Computed values

formula & system & functional & remark & net Rh growth per cycle at 100 °C [atoms/nm²] \\
\hline
thermal (plasma-free) ALD of Rh on Rh(111), RhH(PF$_3$)$_4$ + CH$_3$OH chemistry & doses: 10 Pa for 2 s then 100 Pa for 10 s, with 5 s purges & a mean-field microkinetic model on r2SCAN+rVV10//rev-vdW-DF2 (worse than guessing on published processes) & this model missed its lab check; the slab's lower magnetic state isn't used; unlimited, CVD-like growth from an endless supply of gas, with solid C favoured; not yet steady & 3.6 \\